{"formula": "rock salt ZnO with Mg on 75% of the cation sites", "case": "stress-free, one quasi-random Mg36Zn12O48 cell", "xc": "HSE06 on r2SCAN+rVV10 geometries", "remark": "this method missed its lab check", "theoretical band gap Eg (counting any defect levels) [eV]": 4.86}